DFT results

α-cristobalite SiO2(101) with 4.9 single silanols per nm², band of the bend of OH bonded to Si (mixed with the Si-O stretch of OH bonded to Si; the lower in wavenumber of 2 such; one mode per cell) at the reacting site after the step O-H* + SiMe3(OEt) → O-SiMe2(OEt)* + CH4, 1.6 nm² cell by DFT (PBEsol) (remark: not checked against measurements; the product may have lower forms) => out-of-plane IR intensity per cell 2.2 km/mol
hydrogen-terminated silicon (100)-(2×1) with one hydrogen atom at each end of every dimer, band of the C-C stretch of CH bonded to two C and Ru (mixed with the bend of CH bonded to two C and Ru; the 2nd highest in wavenumber of 3 such; one mode per cell) at the reacting site after the step Si-H* + Ru(EtCp)(dmpd) → Si-Ru(EtCp)* + Hdmpd (dmpd = 2,4-dimethylpentadienyl), in-plane cell area of 1.2 nm² by rev-vdW-DF2 (remark: not checked against measurements; the product may have lower forms) => out-of-plane IR intensity per cell 0.6 km/mol
β-Si3N4(0001) with NH2 and NH coverages of 6.0 and 6.0 nm⁻², band of the bend of CH bonded to two C and Ru (the 4th highest in wavenumber of 4 such; 5 modes per cell) at the reacting site after the step N-H* + RuCp2 → N-Ru(C5H5)* + CpH, in-plane cell area of 1.5 nm² by DFT (PBEsol) (remark: not checked against measurements; the product may have lower forms) => out-of-plane IR intensity per cell 26 km/mol
amorphous InGaZnO4 with 6.9 OH per nm², band of the O-H stretch of weakly hydrogen-bonded OH bonded to Ga (one mode per cell) at the reacting site before the step O-H* + O-SiH2(NHtBu)* → (O)2SiH2* + tBuNH2 (earlier: SiH2(NHtBu)2 binds at O-H and loses NHtBu as tBuNH2), 1.2 nm² cell by DFT (PBEsol) (remark: not checked against measurements; one small patch, and a learned potential made the glass) => out-of-plane IR intensity per cell 25 km/mol